First-principles data

Sc4MgRu [P4/mmm]; r2SCAN (remark: metallic, and in good metals electrons carry most of the heat); bulk modulus divided by modulus of rigidity: 1.73; longitudinal wave speed c_L: 5.54 km s⁻¹; transverse elastic wave velocity v_t: 3.16 km s⁻¹; mean sound velocity v_m: 3.51 km s⁻¹; T_D: 375 K; minimal lattice thermal conductivity (k_min): 0.85 W/mK
Mn4Co3Pt [Pmmm]; r2SCAN (remark: metallic, and in good metals electrons carry most of the heat); bulk modulus divided by modulus of rigidity: 1.97; longitudinal wave speed c_L: 5.74 km s⁻¹; transverse elastic wave velocity v_t: 3.16 km s⁻¹; mean sound velocity v_m: 3.52 km s⁻¹; T_D: 452 K; minimal lattice thermal conductivity (k_min): 1.2 W/mK